First-principles data

We ran r2SCAN with HSE06 band edges on the F vacancy in tetragonal MgF2 and found that its zero-phonon line (ZPL) for hole capture at q = 0 is 6.97 eV, its d_FC (hole capture, initial charge state 0) is 2.11 eV, its average phonon energy for hole capture in charge state 0 is 51 meV, its lower bound on the electron–phonon coupling strength (Huang–Rhys S) for hole capture at defect charge 0 is 41.0, its classical hole capture barrier (q = 0) is 2.79 eV and its luminescence peak if a centre of charge 0 captures a hole radiatively is 4.86 eV.
We ran r2SCAN with HSE06 band edges on Mg incorporated on the Ga sublattice in Ga4BaO7 [Pmn21] (crystallographic site 4b, atomic coordinates (0.25, 0.19, 0.48)) and found that its trap level E_t − E_v (-/0) is 1.13 eV and its trap depth E_c − E_t (-/0) is 3.45 eV.